r²SCAN+rVV10 gives the reaction H2(g) + Cl* → H* + HCl(g) (exchange with a surface group; the two bonds swap partners) at a surface Si atom on biaxially strained Cl-covered Si(001)-(2×1), ε = +1.5% (2.44 nm² cell) a R(H-Si) in the transition-state geometry, new bond of 1.71 Å, a R(H-Cl) in the transition-state geometry, new bond of 1.77 Å, a TS bond length of the H–H bond that is cleaved of 0.89 Å, a R(Si-Cl) in the transition-state geometry, bond broken of 2.64 Å and a lower bound on the imaginary frequency of the transition state of 632 cm^-1.